DFT results

Q: What does PBEsol on HSE06 geometries give for interstitial N in 4H-SiC [P63mc] (4H polytype, charge +2, spin 1/2, about Cs symmetry, nucleus: C with 4 Si at 1.84 to 1.90 Å, 3.66 Å from the atom with the most spin, mean of 4 alike)?
A: The isotropic ¹³C hyperfine coupling a is 7.40 MHz, the axial ¹³C hyperfine coupling b (A∥ = a + 2b) is 2.98 MHz and the net spin on the atom (in its Voronoi cell) is 0.027 electrons.

Task: estimate the HSE06 result for a C interstitial in cubic diamond (carbon) (charge +1, spin 1/2, about D2 symmetry, nucleus: C with 4 C at 1.50 to 1.55 Å, 3.53 Å from the atom with the most spin, mean of 4 alike).
Answer: isotropic ¹³C hyperfine coupling a 9.60 MHz, axial ¹³C hyperfine coupling b (A∥ = a + 2b) 1.20 MHz, net spin on the atom (in its Voronoi cell) 0.009 electrons, net s spin on the atom (in its PAW sphere) 0.001 electrons and net p spin on the atom (in its PAW sphere) 0.004 electrons